We ran DD-r2SCAN on an interstitial Ru atom (Ru_i) in monoclinic hafnium dioxide (P2_1/c) (spin-polarized, total moment 1 μB at charge state -1 and 0 μB at charge state -2) (remark: one charge is never the lowest (negative U); such barriers missed their lab check, and real ones can be far lower) and found that its Eb,n (classical, CC diagram, q = -1 before capture) is 0.02 eV and its Marcus-theory energy barrier to electron capture, initial charge -1 is 0.02 eV.